| Formula | Symmetry | System | Functional | Magnetization M [μ_B/atom] | experiment |
|---|---|---|---|---|---|
| SnVO₂ | R3̄m, #166 | (112̄0) surface plane, film thickness 4.6 Å | HSE03 | 0.5 | - |
| WFePt2 | I4/mmm | (100) surface, 7.5 Å film | LDA | 0.5 | - |
| Al₂Ni₂Co | - | thin film exposing the (101̄1) face, ~9 Å thick, indexed on the ordered crystal's axes, outermost Al replaced by In | HSE06 | 0.5 | - |
| CoS₂ | Pa3̄, #205 | - | HSE06 | 0.3 | saturation moment per atom = 0.27 μB (pyrite, given as unpaired electrons per Co, saturation magnetization) |